First-principles data

elementary step Zr(CH2)(CH3)* → Zr(CH3)* + CH2* over silicon-terminated ZrSi2(021) indexed with c < a < b / r²SCAN+rVV10//rev-vdW-DF2 (remark: the same calculation in rev-vdW-DF2 missed its lab check; the barrier may be too low, as DFT didn't follow the whole path) / forward barrier E_a,fwd, referenced to the adsorbed reactant: 1.26 eV